Computed values

Within r²SCAN, P_C–V_C in 4H-silicon carbide (on the hexagonal site of C and the quasi-cubic site of C, net spin 1 μB at charge +2 and 0 μB at charge +1, in a metastable form at charge +2) (remark: such values missed their lab check) is found to have a reorganization energy in charge state +2, from the optimized geometry of charge state +1 of 0.55 eV, a Huang–Rhys factor in charge state +2, starting from the geometry of charge state +1 of 13, an effective phonon energy ħΩ in charge state +2, along the +2/+1 configuration coordinate of 39 meV, a reorganization energy in charge state +1, from the optimized geometry of charge state +2 of 0.55 eV, a Huang–Rhys factor in charge state +1, starting from the geometry of charge state +2 of 12 and an effective phonon energy ħΩ in charge state +1, along the +2/+1 configuration coordinate of 40 meV.